DFT results

(110) face of silicon capped with hydrogen atoms, reaction GeCl2(g) + H* → GeHCl2* (insertion in a surface bond) at a surface Si atom, surface supercell of 1.25 nm² by rev-vdW-DF2//r2SCAN+rVV10 (remark: not checked against measurements) -> adsorption energy before reaction, E(adsorbed) − E(separated) -0.49 eV, reaction energy from separated reactants to product -0.62 eV
α-cristobalite SiO₂(101) with a single-silanol density of 4.9 × 10^14 cm⁻², etch step (*O)2(*S)SiF + H2O(g) → (*O)(*S)SiF(OH) + *OH (H2O breaking the Si-O back bond; S in place of one of the site's O neighbours), cell area 1.63 nm² by r2SCAN+rVV10 (remark: not checked against measurements) -> E_ads of the reactant prior to reaction (more negative = stronger binding) -0.65 eV, reaction energy relative to the separated reactants 0.31 eV, ΔE (separated reactants → product, best site) -0.18 eV